We ran r²SCAN on tetragonal YPd<sub>5</sub>Se in P4/mmm (ε_[001] = +1.5%, uniaxial) and found that its electronic density of states near the Fermi level (within about 0.2 eV) is 0.475 states/eV per atom, its strain energy E<sub>s</sub> is 0.885 meV atom⁻¹ and its stress along the uniaxial loading direction (positive for tension) is 1.162 GPa.
We ran WC on CmSi2 in I41/amd and found that its calculated E<sub>g</sub> is 0.00 eV.
When triclinic Cs<sub>2</sub>CdPbO<sub>4</sub> in P-1 is calculated with B3PW91, the calculated E<sub>g</sub> is 2.61 eV.
When monoclinic MgAg<sub>2</sub>Zn<sub>6</sub> in C2/m is calculated with GGA-PBEsol, the electronic density of states near the Fermi level (within about 0.2 eV) is 0.247 states/eV per atom.
When hexagonal cadmium selenide (+6.75% [11-20]/[0001] shear strain) is calculated with PBEsol+D3(BJ), the hole effective mass (harmonic mean over directions) is 0.191 m_0, the strain energy E<sub>s</sub> is 3.828 meV atom⁻¹ and the shear stress σ<sub>s</sub> is 0.664 GPa. In experiments on unstrained CdSe (P63mc), the hole mass is 0.6 m_e (density-of-states).
We ran r²SCAN on tetragonal CrFe<sub>2</sub>Ni<sub>5</sub> in I4/mmm (remark: doubtful: it relaxed to a cell whose proportions differ from the given one's by over 8%) and found that its electronic density of states near the Fermi level (within about 0.2 eV) is 0.674 states/eV per atom, its spin polarization P close to the Fermi level is -19.10 %, its Hill shear modulus is 81.35 GPa, its VRH Young's modulus is 211.6 GPa, its c<sub>11</sub> is 299.1 GPa and its c<sub>12</sub> is 58.36 GPa.
We ran SevenNet-0 (machine-learned potential) on rhombohedral Sc<sub>2</sub>InN in R-3m and found that its bulk modulus K is 135 GPa.
When monoclinic Y<sub>4</sub>SiO<sub>8</sub> in C2/m is calculated with MACE-MPA-0 (machine-learned potential), the mean atomic volume is 14.0 Å³/atom.
When tetragonal NaCuBi<sub>2</sub>O<sub>2</sub>S<sub>2</sub> in P-4m2 is calculated with rev-vdW-DF2 (remark: without LO-TO splitting), the highest phonon wavenumber at q = 0 (without LO–TO splitting) is 430 cm⁻¹.
When trigonal NbMoSe<sub>4</sub> in P-3m1 is calculated with AM05, the calculated E<sub>g</sub> is 0.00 eV.
We ran GGA-PBEsol on LaYTa2O8 in C2 (+2% biaxial strain in the (001) plane, other dimensions held) and found that its hole effective mass (harmonic mean over directions) is 1.983 m_0, its strain energy E<sub>s</sub> is 9.274 meV atom⁻¹ and its mean biaxial stress (tension positive) is 5.856 GPa.
We ran DFT-LDA on SnGeSc4Se8 in R3m and found that its calculated E<sub>g</sub> is 0.79 eV.
We ran r²SCAN on stannite Cu2HgSnSe4 in I-42m (+2% biaxial strain in the (001) plane) and found that its lattice strain perpendicular to the (001) planes is -2.756 %.
We ran r²SCAN on PuAl3 in Pm-3m and found that its mean atomic volume is 18.9 Å³/atom.
When tetragonal ordered Hf<sub>2</sub>Pt<sub>2</sub>Al<sub>0.5</sub>In<sub>0.5</sub>Sb in I-4 is calculated with GGA-PBEsol, the mean atomic volume is 20.5 Å³/atom.
When monoclinic NiPd<sub>5</sub>In<sub>4</sub> in C2/m (in the NiAu<sub>5</sub>In<sub>4</sub> lattice) is calculated with GGA-PBEsol, the bulk modulus K is 70 GPa.